Calculated properties

Q: What does r²SCAN+rVV10 give for the reaction Si-C + HCl → Si-Cl + H-C of one molecule with one Si-C bond in a-SiOCN containing 11 at.% H (Si40O40N18C10H14 cell) (at the transition state for a single 1.98 Å bond selected for its low TS energy, attacked Si coordinated by 3 O and 1 C, leaving C by 2 H and 2 Si at 101°, 102° and 140° to that bond) (remark: the glass is a bond-switching model; a higher saddle may lie on the way)?
A: The Bader charge on Si at the site of attack is 3.16 e, the Bader effective charge of the departing C atom is -0.82 e, the AIM charge on the chlorine atom from the reactant molecule is -0.78 e and the Bader charge q(H) of the transferred atom is 0.04 e.